DFT results

## monoclinic Ba<sub>3</sub>NS in No. 15
r2SCAN+rVV10 shifted to the HSE06 gap results
calculated absorption edge offset above E<sub>g</sub>: 0.29 eV
absorption threshold for vertical transitions at α = 10 μm⁻¹: 0.69 eV
α at 589 nm (direct transitions only): 21 per μm
ideal solar cell efficiency for a 0.5 μm thick absorber with direct absorption only: 0.8 %

## C4H20I8N2O4Sb2 in P21/c
r2SCAN shifted to the HSE06 gap + SOC results
calculated absorption edge offset above E<sub>g</sub>: 0.03 eV
absorption threshold for vertical transitions at α = 10 μm⁻¹: 2.65 eV
α at 589 nm (direct transitions only): 0.00 per μm
ideal solar cell efficiency for a 0.5 μm thick absorber with direct absorption only: 15.4 %

## monoclinic Na<sub>6</sub>ZnSn<sub>2</sub> in No. 12
r2SCAN shifted to the HSE06 gap results
calculated absorption edge offset above E<sub>g</sub>: 0.56 eV
absorption threshold for vertical transitions at α = 10 μm⁻¹: 1.16 eV
α at 589 nm (direct transitions only): 60 per μm
ideal solar cell efficiency for a 0.5 μm thick absorber with direct absorption only: 0.7 %

## monoclinic Ba<sub>6</sub>Sb<sub>2</sub>AsN in No. 14
r2SCAN+rVV10 shifted to the HSE06 gap results
calculated absorption edge offset above E<sub>g</sub>: 0.35 eV
absorption threshold for vertical transitions at α = 10 μm⁻¹: 2.19 eV
α at 589 nm (direct transitions only): 8.2 per μm
ideal solar cell efficiency for a 0.5 μm thick absorber with direct absorption only: 23.6 %

## AgCuGa2O4 in P-6m2
r2SCAN shifted to the HSE06 gap results
calculated absorption edge offset above E<sub>g</sub>: 2.31 eV
absorption threshold for vertical transitions at α = 10 μm⁻¹: 4.65 eV
α at 589 nm (direct transitions only): 0.00 per μm
ideal solar cell efficiency for a 0.5 μm thick absorber with direct absorption only: 0.6 %

## rhombohedral Ba<sub>8</sub>SrSb<sub>6</sub> in No. 148
r2SCAN+rVV10 shifted to the HSE06 gap results
calculated absorption edge offset above E<sub>g</sub>: 0.58 eV
absorption threshold for vertical transitions at α = 10 μm⁻¹: 1.62 eV
α at 589 nm (direct transitions only): 15 per μm
ideal solar cell efficiency for a 0.5 μm thick absorber with direct absorption only: 13.6 %

## monoclinic U<sub>2</sub>AmO<sub>6</sub> in No. 3
r2SCAN+U shifted to the HSE06 gap results
calculated absorption edge offset above E<sub>g</sub>: 0.10 eV
absorption threshold for vertical transitions at α = 10 μm⁻¹: 1.37 eV
α at 589 nm (direct transitions only): 17 per μm
ideal solar cell efficiency for a 0.5 μm thick absorber with direct absorption only: 29.6 %

## triclinic C<sub>15</sub>H<sub>12</sub>F<sub>3</sub>N<sub>3</sub> in No. 2
r2SCAN+rVV10 shifted to the HSE06 gap results
calculated absorption edge offset above E<sub>g</sub>: 0.01 eV
absorption threshold for vertical transitions at α = 10 μm⁻¹: 3.18 eV
α at 589 nm (direct transitions only): 0.00 per μm
ideal solar cell efficiency for a 0.5 μm thick absorber with direct absorption only: 3.0 %

## monoclinic Ba<sub>2</sub>Fe<sub>2</sub>As<sub>2</sub>N in No. 12
r2SCAN shifted to the HSE06 gap results
calculated absorption edge offset above E<sub>g</sub>: 0.26 eV
absorption threshold for vertical transitions at α = 10 μm⁻¹: 1.75 eV
α at 589 nm (direct transitions only): 31 per μm
ideal solar cell efficiency for a 0.5 μm thick absorber with direct absorption only: 25.6 %

## rhombohedral K<sub>4</sub>CoIr<sub>3</sub>S<sub>8</sub> in No. 166
r2SCAN shifted to the HSE06 gap results
calculated absorption edge offset above E<sub>g</sub>: 0.11 eV
absorption threshold for vertical transitions at α = 10 μm⁻¹: 2.44 eV
α at 589 nm (direct transitions only): 1.5 per μm
ideal solar cell efficiency for a 0.5 μm thick absorber with direct absorption only: 21.0 %

## hexagonal molybdenum ditelluride in No. 187
r2SCAN+rVV10 shifted to the HSE06 gap results
calculated absorption edge offset above E<sub>g</sub>: 0.17 eV
absorption threshold for vertical transitions at α = 10 μm⁻¹: 1.51 eV
α at 589 nm (direct transitions only): 31 per μm
ideal solar cell efficiency for a 0.5 μm thick absorber with direct absorption only: 28.3 %

## Rb3RuF6 in P-1
r2SCAN shifted to the HSE06 gap results
calculated absorption edge offset above E<sub>g</sub>: 4.34 eV
absorption threshold for vertical transitions at α = 10 μm⁻¹: 7.36 eV
α at 589 nm (direct transitions only): 0.00 per μm
ideal solar cell efficiency for a 0.5 μm thick absorber with direct absorption only: 0.3 %

## Cs2Sn2Se2S in C2/m
r2SCAN+rVV10 shifted to the HSE06 gap results
calculated absorption edge offset above E<sub>g</sub>: 0.22 eV
absorption threshold for vertical transitions at α = 10 μm⁻¹: 1.89 eV
α at 589 nm (direct transitions only): 18 per μm
ideal solar cell efficiency for a 0.5 μm thick absorber with direct absorption only: 23.3 %

## monoclinic Sn<sub>4</sub>GeS<sub>6</sub> in No. 9
r2SCAN+rVV10 shifted to the HSE06 gap results
calculated absorption edge offset above E<sub>g</sub>: 0.18 eV
absorption threshold for vertical transitions at α = 10 μm⁻¹: 2.38 eV
α at 589 nm (direct transitions only): 6.0 per μm
ideal solar cell efficiency for a 0.5 μm thick absorber with direct absorption only: 21.7 %

## CrVO3 in P1
r2SCAN+U shifted to the HSE06 gap results
calculated absorption edge offset above E<sub>g</sub>: 0.15 eV
absorption threshold for vertical transitions at α = 10 μm⁻¹: 3.09 eV
α at 589 nm (direct transitions only): 0.00 per μm
ideal solar cell efficiency for a 0.5 μm thick absorber with direct absorption only: 8.1 %

## MgAs2Se4 in R-3m
r2SCAN+rVV10 shifted to the HSE06 gap results
calculated absorption edge offset above E<sub>g</sub>: 0.35 eV
absorption threshold for vertical transitions at α = 10 μm⁻¹: 1.79 eV
α at 589 nm (direct transitions only): 30 per μm
ideal solar cell efficiency for a 0.5 μm thick absorber with direct absorption only: 25.0 %

## monoclinic Ba<sub>4</sub>Cu<sub>2</sub>O<sub>7</sub> in No. 14
r2SCAN shifted to the HSE06 gap results
calculated absorption edge offset above E<sub>g</sub>: 0.03 eV
absorption threshold for vertical transitions at α = 10 μm⁻¹: 2.47 eV
α at 589 nm (direct transitions only): 0.00 per μm
ideal solar cell efficiency for a 0.5 μm thick absorber with direct absorption only: 17.8 %

## monoclinic Na<sub>2</sub>LiNp<sub>3</sub>Se<sub>6</sub> in No. 12
r2SCAN+rVV10 shifted to the HSE06 gap results
calculated absorption edge offset above E<sub>g</sub>: 0.33 eV
absorption threshold for vertical transitions at α = 10 μm⁻¹: 1.86 eV
α at 589 nm (direct transitions only): 18 per μm
ideal solar cell efficiency for a 0.5 μm thick absorber with direct absorption only: 22.5 %

## tetragonal SrEuCu<sub>2</sub>S<sub>2</sub>F<sub>2</sub> in No. 99
r2SCAN shifted to the HSE06 gap results
calculated absorption edge offset above E<sub>g</sub>: 0.48 eV
absorption threshold for vertical transitions at α = 10 μm⁻¹: 3.18 eV
α at 589 nm (direct transitions only): 0.00 per μm
ideal solar cell efficiency for a 0.5 μm thick absorber with direct absorption only: 9.3 %

## monoclinic CoPdP<sub>2</sub>O<sub>7</sub> in No. 5
r2SCAN+U shifted to the HSE06 gap results
calculated absorption edge offset above E<sub>g</sub>: 0.10 eV
absorption threshold for vertical transitions at α = 10 μm⁻¹: 3.26 eV
α at 589 nm (direct transitions only): 0.00 per μm
ideal solar cell efficiency for a 0.5 μm thick absorber with direct absorption only: 7.4 %

## monoclinic Cs<sub>3</sub>RbTc<sub>2</sub>O<sub>8</sub> in No. 12
r2SCAN shifted to the HSE06 gap results
calculated absorption edge offset above E<sub>g</sub>: 0.08 eV
absorption threshold for vertical transitions at α = 10 μm⁻¹: 5.34 eV
α at 589 nm (direct transitions only): 0.016 per μm
ideal solar cell efficiency for a 0.5 μm thick absorber with direct absorption only: 13.6 %

## CIPS (copper indium thiophosphate) in No. 9
r2SCAN+rVV10 shifted to the HSE06 gap results
calculated absorption edge offset above E<sub>g</sub>: 0.11 eV
absorption threshold for vertical transitions at α = 10 μm⁻¹: 3.54 eV
α at 589 nm (direct transitions only): 0.00 per μm
ideal solar cell efficiency for a 0.5 μm thick absorber with direct absorption only: 6.9 %

## tetragonal RbLiMgPo<sub>2</sub> in No. 119
r2SCAN+rVV10 shifted to the HSE06 gap results
calculated absorption edge offset above E<sub>g</sub>: 0.18 eV
absorption threshold for vertical transitions at α = 10 μm⁻¹: 3.27 eV
α at 589 nm (direct transitions only): 0.29 per μm
ideal solar cell efficiency for a 0.5 μm thick absorber with direct absorption only: 17.3 %

## ScIn3F6 in Fmmm
r2SCAN shifted to the HSE06 gap results
calculated absorption edge offset above E<sub>g</sub>: 0.11 eV
absorption threshold for vertical transitions at α = 10 μm⁻¹: 2.39 eV
α at 589 nm (direct transitions only): 0.00 per μm
ideal solar cell efficiency for a 0.5 μm thick absorber with direct absorption only: 18.3 %

## CdZn4Se4S in Imm2
r2SCAN shifted to the HSE06 gap results
calculated absorption edge offset above E<sub>g</sub>: 0.04 eV
absorption threshold for vertical transitions at α = 10 μm⁻¹: 3.59 eV
α at 589 nm (direct transitions only): 0.00 per μm
ideal solar cell efficiency for a 0.5 μm thick absorber with direct absorption only: 15.0 %

## monoclinic Rb<sub>2</sub>AcUTe<sub>4</sub> in No. 10
r2SCAN+rVV10 shifted to the HSE06 gap results
calculated absorption edge offset above E<sub>g</sub>: 0.06 eV
absorption threshold for vertical transitions at α = 10 μm⁻¹: 3.55 eV
α at 589 nm (direct transitions only): 4.5 per μm
ideal solar cell efficiency for a 0.5 μm thick absorber with direct absorption only: 29.8 %

## orthorhombic MnCr<sub>3</sub>O<sub>8</sub> in No. 36
r2SCAN+U shifted to the HSE06 gap results
calculated absorption edge offset above E<sub>g</sub>: 0.12 eV
absorption threshold for vertical transitions at α = 10 μm⁻¹: 2.21 eV
α at 589 nm (direct transitions only): 0.00 per μm
ideal solar cell efficiency for a 0.5 μm thick absorber with direct absorption only: 18.2 %

## beta′-arsenic tritelluride
r2SCAN+rVV10 shifted to the HSE06 gap results
calculated absorption edge offset above E<sub>g</sub>: 0.14 eV
absorption threshold for vertical transitions at α = 10 μm⁻¹: 1.02 eV
α at 589 nm (direct transitions only): 130 per μm
ideal solar cell efficiency for a 0.5 μm thick absorber with direct absorption only: 18.6 %

## monoclinic Sn<sub>2</sub>SeS<sub>3</sub> in No. 8
r2SCAN+rVV10 shifted to the HSE06 gap results
calculated absorption edge offset above E<sub>g</sub>: 0.45 eV
absorption threshold for vertical transitions at α = 10 μm⁻¹: 2.74 eV
α at 589 nm (direct transitions only): 0.51 per μm
ideal solar cell efficiency for a 0.5 μm thick absorber with direct absorption only: 14.9 %

## monoclinic CoPa<sub>2</sub>S<sub>6</sub> in No. 14
r2SCAN shifted to the HSE06 gap results
calculated absorption edge offset above E<sub>g</sub>: 0.17 eV
absorption threshold for vertical transitions at α = 10 μm⁻¹: 1.43 eV
α at 589 nm (direct transitions only): 39 per μm
ideal solar cell efficiency for a 0.5 μm thick absorber with direct absorption only: 27.0 %

## orthorhombic NbIrS<sub>4</sub> in No. 31
r2SCAN+rVV10 shifted to the HSE06 gap results
calculated absorption edge offset above E<sub>g</sub>: 0.07 eV
absorption threshold for vertical transitions at α = 10 μm⁻¹: 1.33 eV
α at 589 nm (direct transitions only): 6.8 per μm
ideal solar cell efficiency for a 0.5 μm thick absorber with direct absorption only: 27.4 %

## trigonal CsCuMn<sub>2</sub>Cl<sub>8</sub> in No. 147
r2SCAN+U+rVV10 shifted to the HSE06 gap results
calculated absorption edge offset above E<sub>g</sub>: 0.12 eV
absorption threshold for vertical transitions at α = 10 μm⁻¹: 1.02 eV
α at 589 nm (direct transitions only): 11 per μm
ideal solar cell efficiency for a 0.5 μm thick absorber with direct absorption only: 25.5 %